First-principles data

## S₂SeZn₃ in Cc, point defect Ni_Zn, Wyckoff site 4a, x = 0.02, y = 0.41, z = 0.01
HSE06 results
transition level ε(0/-1) measured from the VBM: 2.11 eV
transition level ε(0/-1) measured down from the CBM: 0.88 eV

## O₁₆Sn₇Ti in Immm, point defect V_Sn, crystallographic site 4i, (x, y, z) = (0, 0, 0.25)
r²SCAN with HSE06 band edges results
number of unpaired electrons in the -4 charge state: 0.00

## Bi₂SbTe₃Y₆(100) in C2/m, Y₂BiTe-terminated, with Y₂SbTe beneath
r²SCAN+rVV10 results
E_vac − E_F: 3.27 eV

## AsSiTa in P4/nmm
r²SCAN results
shortest Si–Si distance: 2.48 angstrom
Ta–Si nearest-neighbor distance: 2.66 angstrom
Ta–As nearest-neighbor distance: 2.69 angstrom